PBE run on Al3AsPSb [P3m1], P = 4 GPa finished: m_h* (harmonic average over directions) = 0.257 m_e
PBEsol run on Pt [Fm-3m] finished: density of states within about 0.2 eV of the Fermi energy = 1.890 states/eV per atom, average Fermi velocity = 4.143 10⁵ m/s
PBE+D3(BJ) run on CdGa2Sb2 [Cmmm] finished: average volume per atom = 23.8 Å³/atom
SevenNet-l3i5 (machine-learned potential) run on HfO6Pb2Zr [I4/m] finished: formation energy from the elements = -2.49 eV/atom
PBEsol run on CuF4Sc [R-3m], cell parameters taken from CuTlF4 finished: mean distance to the closest neighbouring atom = 2.158 Å, average of the 8 shortest interatomic distances from the Sc site = 2.252 Å
PBE run on GaAl2H9 [P-3m1] finished: unit-cell edge length a = 4.880 Å, c-axis length = 5.978 Å, ρ = 1.788 g/cm3, mean distance to the closest neighbouring atom = 1.724 Å
r2SCAN run on AlRh [P-6m2] finished: average volume per atom = 14.0 Å³/atom
CHGNet 0.3.0 (machine-learned potential) run on ordered Zr0.75Ti0.25Zn2 [R3m], uniaxial [0001] strain of +2.25% finished: strain energy E_s = 1.514 meV per atom, uniaxial tensile stress (negative in compression) = 1.324 GPa